Computed values

Calculations on Mg₅Sn₂Si₂ (Cmce, no. 64) with r²SCAN yield a bandwidth of hyperbolic dispersion of 0.41 eV and a mean ε2 over 800–2500 nm (interband only, no Drude term) of 32. With r²SCAN, we obtain for EuYTl2 (P4/mmm) an average Bader volume of Eu of 22.9 Å^3, an average Bader volume of Y of 18.6 Å^3 and an average Bader volume of Tl of 37.2 Å^3. With r2SCAN+rVV10, we obtain for C15H13MnNO5 (P-1) a shear modulus μ of 11.2 GPa, a Young's modulus E of 29.0 GPa, a Poisson's coefficient ν of 0.29, a crystal density of 1.65 g cm⁻³, a bulk modulus −V(∂P/∂V) of 19.5 GPa and a universal anisotropy index A^U of 2.9. Calculations on Tl₂ReI₄Cl₂ (C2/m, no. 12) with r2SCAN+rVV10 yield an E_hull of 28 meV/atom, a cohesive energy E_c of 2.96 eV/atom, a crystal density of 6.47 g cm⁻³ and a SOC-corrected formation energy of -0.556 eV/atom.